| crystal | system | functional | remark | surface reaction energy ΔE, each adsorbate in its own cell [eV] |
|---|---|---|---|---|
| decomposition of adsorbed C2H5 to adsorbed C2H4 and adsorbed H on aluminum-terminated θ-CuAl2(001) with 10.9 preadsorbed nitrogen atoms per square nanometer | slab cell with a surface area of 1.46 nm² | rev-vdW-DF2 | not checked against measurements; the surface itself rearranges; may include a further rebuilding of the surface | 1.02 |